Crystal, Case, Functional, Remark, Shortest bond length Hf-O [Å], Longest bond length Hf-O [Å], Bond length Hf-F [Å], Bond length Hf-Cl (to the adsorbate) [Å]
F-terminated amorphous HfO2 (6.7 F nm⁻²), "surface Hf atom (bonded to 5 O and F, and to Cl of the adsorbate; 3.4 Å below the adsorbate-free surface's top heavy atom) beside reacted Si2Cl6 (split into Cl5FSi2 (with F from the slab, on Hf) and Cl (on Hf)), surface coverage 0.84 nm⁻²", r²SCAN+rVV10, "one small patch, and a learned potential made the glass; the surface is metastable, as it has a lower form; other products may be lower", 1.95, 2.42, 2.09, 3.06